First-principles data

Calculations on MgPb2ZnTe4 [P3m1] with TPSS (remark: doubtful: it includes the strain energy of another functional's geometry) yield a formation energy of -0.39 eV/atom.